Within PBEsol+DMFT, Pt$_{2}$VTa$_{5}$ (space group P-4m2, No. 115) is found to have a largest long-lived d-shell local moment in the paramagnetic state of 0.676 μ_B and a largest instantaneous d-shell magnetic moment of 1.975 μ_B.